amorphous In-Ga-Zn oxide (In:Ga:Zn = 5:1:3), In atom (bonded to 6 O; 2.57 Å from the defect) at an O vacancy holding two H (charge +2; as one H on metal and a hydroxyl; the missing O was bonded to 2 In and 1 Zn; nearest metals In at 2.0 Å, In at 2.1 Å, Zn at 2.3 Å, In at 3.2 Å and Zn at 3.3 Å) / LAK on r²SCAN geometries (remark: such values missed their lab check, which had only other elements; a learned potential made the glass) / QCC C_Q for In-115: -135 MHz
amorphous In-Ga-Zn-O (In:Ga:Zn = 4:1:1), In atom (bonded to 6 O at 2.08 to 2.27 Å), defect-free, quenched sample 3 / HSE06 on r²SCAN geometries (remark: such values missed their lab check, which had only other elements; a learned potential made the glass) / QCC C_Q for In-115: 95 MHz
amorphous In-Ga-Zn-O (In:Ga:Zn = 2:1:1), In atom (bonded to 5 O; to 4 O without the defect; 2.93 Å from the defect) at interstitial H (charge +1; as a hydroxyl; nearest metals Zn at 2.3 Å, In at 2.6 Å, In at 2.7 Å, In at 2.9 Å and In at 2.9 Å) / r2SCAN meta-GGA (remark: such values missed their lab check, which had only other elements; a learned potential made the glass; the sign means little, as η is near 1) / QCC C_Q for In-115: -325 MHz / quadrupolar asymmetry parameter η$_Q$: 0.92
amorphous In-Zn oxide (In:Zn = 5:1), In atom (bonded to 5 O at 1.99 to 2.32 Å), defect-free, quenched sample 1 / LAK on r²SCAN geometries (remark: such values missed their lab check, which had only other elements; a learned potential made the glass; the sign means little, as η is near 1) / QCC C_Q for In-115: 132 MHz
amorphous InGaZnO4, In atom (bonded to 5 O; to 6 O without the defect; 2.19 Å from the defect) at an O vacancy (charge +2; the missing O was bonded to 3 In and 1 Ga; nearest metals Ga at 2.2 Å, In at 2.2 Å, In at 2.3 Å, In at 2.6 Å and Ga at 3.4 Å) / LAK on r²SCAN geometries (remark: such values missed their lab check, which had only other elements; a learned potential made the glass) / QCC C_Q for In-115: 193 MHz
amorphous In-Ga-Zn-O (In:Ga:Zn = 4:2:3), In atom (bonded to 5 O; 3.60 Å from the defect) at interstitial H (charge +1; as a hydroxyl; nearest metals Zn at 2.2 Å, Zn at 2.6 Å, In at 2.6 Å, In at 2.7 Å and In at 2.8 Å) / HSE06 on r²SCAN geometries (remark: such values missed their lab check, which had only other elements; a learned potential made the glass) / QCC C_Q for In-115: -167 MHz
amorphous In-Zn-O with In:Zn = 1:2, In atom (bonded to 4 O and 1 H; to 5 O without the defect; 1.92 Å from the defect) at an O vacancy holding one H (charge +1; as H on metal; the missing O was bonded to 1 In and 2 Zn; nearest metals Zn at 1.9 Å, In at 2.0 Å, Zn at 2.0 Å, In at 3.2 Å and Zn at 3.3 Å) / LAK on r²SCAN geometries (remark: such values missed their lab check, which had only other elements; a learned potential made the glass) / QCC C_Q for In-115: 172 MHz
amorphous In-Ga-O with In:Ga = 1:1, In atom (bonded to 5 O; 3.47 Å from the defect) at an O vacancy (charge 0; the missing O was bonded to 1 In and 3 Ga; nearest metals In at 1.5 Å, Ga at 1.6 Å, Ga at 2.7 Å, Ga at 2.7 Å and Ga at 3.1 Å) / LAK on r²SCAN geometries (remark: such values missed their lab check, which had only other elements; a learned potential made the glass; includes a lasting rearrangement of the glass) / QCC C_Q for In-115: -361 MHz
amorphous In-Ga-Zn-O (In:Ga:Zn = 1:1:2), In atom (bonded to 5 O at 2.04 to 2.20 Å) (the lower in coupling of 2 such), defect-free, quenched sample 5 / HSE06 on r²SCAN geometries (remark: such values missed their lab check, which had only other elements; a learned potential made the glass) / QCC C_Q for In-115: -242 MHz
amorphous In-Zn-O with In:Zn = 2:1, In atom (bonded to 6 O at 2.07 to 2.34 Å), defect-free, quenched sample 1 / r²SCAN with semicore states (remark: such values missed their lab check, which had only other elements; a learned potential made the glass; the sign means little, as η is near 1) / QCC C_Q for In-115: -257 MHz
amorphous In-Ga-Zn oxide (In:Ga:Zn = 10:1:1), In atom (bonded to 6 O at 2.11 to 2.23 Å), defect-free, quenched sample 3 / r²SCAN with semicore states (remark: such values missed their lab check, which had only other elements; a learned potential made the glass) / QCC C_Q for In-115: 164 MHz
am-In$_2$O$_3$, In atom (bonded to 6 O; 3.90 Å from the defect) at interstitial H (charge -1; as H on metal; nearest metals In at 1.9 Å, In at 1.9 Å, In at 2.6 Å, In at 2.6 Å and In at 3.8 Å) / LAK on r²SCAN geometries (remark: such values missed their lab check, which had only other elements; a learned potential made the glass; usually not the lowest form at this charge) / QCC C_Q for In-115: 192 MHz
amorphous In-Ga-Zn-O (In:Ga:Zn = 3:1:1), In atom (bonded to 5 O at 2.07 to 2.20 Å), defect-free, quenched sample 2 / LAK on r²SCAN geometries (remark: such values missed their lab check, which had only other elements; a learned potential made the glass) / QCC C_Q for In-115: 249 MHz
amorphous In-Zn-O with In:Zn = 1:1, In atom (bonded to 6 O at 2.05 to 2.60 Å), defect-free, quenched sample 1 / HSE06 on r²SCAN geometries (remark: such values missed their lab check, which had only other elements; a learned potential made the glass; the sign means little, as η is near 1) / QCC C_Q for In-115: 318 MHz
amorphous In-Ga-Zn oxide (In:Ga:Zn = 5:1:6), In atom (bonded to 6 O; to 5 O without the defect; 3.67 Å from the defect) at interstitial H (charge -1; as H on metal; nearest metals In at 1.9 Å, In at 2.0 Å, In at 2.2 Å, Zn at 2.9 Å and In at 3.5 Å) / LAK on r²SCAN geometries (remark: such values missed their lab check, which had only other elements; a learned potential made the glass; usually not the lowest form at this charge; includes a lasting rearrangement of the glass) / QCC C_Q for In-115: -127 MHz
amorphous In-Ga-Zn-O (In:Ga:Zn = 3:1:2), In atom (bonded to 5 O at 2.06 to 2.22 Å), defect-free, quenched sample 3 / LAK on r²SCAN geometries (remark: such values missed their lab check, which had only other elements; a learned potential made the glass) / QCC C_Q for In-115: 198 MHz
amorphous In-Ga-Zn-O (In:Ga:Zn = 2:2:1), In atom (bonded to 6 O at 2.03 to 2.42 Å), defect-free, quenched sample 8 / HSE06 on r²SCAN geometries (remark: such values missed their lab check, which had only other elements; a learned potential made the glass) / QCC C_Q for In-115: -335 MHz
amorphous In-Ga oxide (In:Ga = 1:2), In atom (bonded to 5 O; 2.80 Å from the defect) at interstitial H (charge -1; as a hydroxyl; nearest metals In at 2.4 Å, In at 2.7 Å, In at 2.7 Å, In at 2.8 Å and In at 3.0 Å) / HSE06 on r²SCAN geometries (remark: such values missed their lab check, which had only other elements; a learned potential made the glass; it may ionize in a larger cell; metals trap two of the electrons, and in HSE06 such forms are almost never as stable as charge +1; includes a lasting rearrangement of the glass) / QCC C_Q for In-115: -153 MHz
amorphous In-Ga-Zn-O (In:Ga:Zn = 3:2:1), In atom (with a share of the trapped electrons; neighbours O at 2.10, 2.25, 2.33 and 2.40 Å; nearest metal In at 2.82 Å; 2.94 Å from the defect) at interstitial H (charge -1; as a hydroxyl; nearest metals In at 2.6 Å, In at 2.7 Å, In at 2.9 Å, In at 2.9 Å and Ga at 3.2 Å) / LAK on r²SCAN geometries (remark: such values missed their lab check, which had only other elements; a learned potential made the glass; it may ionize in a larger cell; metals trap two of the electrons, and in HSE06 such forms are almost never as stable as charge +1) / QCC C_Q for In-115: -298 MHz / quadrupolar asymmetry parameter η$_Q$: 0.48
amorphous In-Zn-O with In:Zn = 1:3, In atom (bonded to 5 O at 2.04 to 2.46 Å), defect-free, quenched sample 2 / r²SCAN with semicore states (remark: such values missed their lab check, which had only other elements; a learned potential made the glass) / QCC C_Q for In-115: -228 MHz
amorphous In-Ga-O with In:Ga = 3:1, In atom (bonded to 5 O; 3.02 Å from the defect) at an O vacancy holding two H (charge 0; as two H on metals; the missing O was bonded to 1 In and 2 Ga; nearest metals Ga at 1.9 Å, Ga at 2.0 Å, In at 2.3 Å, In at 3.2 Å and Ga at 3.2 Å) / HSE06 on r²SCAN geometries (remark: such values missed their lab check, which had only other elements; a learned potential made the glass; the sign means little, as η is near 1) / QCC C_Q for In-115: 199 MHz